Computed values

## gaseous ZnCpCl, name: chloro(cyclopentadienyl)zinc
G0W0@ωB97X-D3(BJ)//ωB97X-D3(BJ) results
EB of occupied level 1 (numbered from the HOMO, degenerate levels grouped): 9.2 eV